Calculated properties

Calculations on a TiPt8 contact to GaN(10-10) with DFT (r2SCAN) yield an interface energy per unit area of 1.21 J m-2. Calculations on a PdIn contact to InAlP2(001) with DFT (r2SCAN) yield an interface energy per unit area of 0.78 J m-2. Calculations on an Au2Ga contact to InGaP2(001) with DFT (r2SCAN) yield an interface energy per unit area of 0.27 J m-2. With DFT (r2SCAN), we obtain for a ScCo contact to BAs(001) an interface energy per unit area of 0.13 J m-2.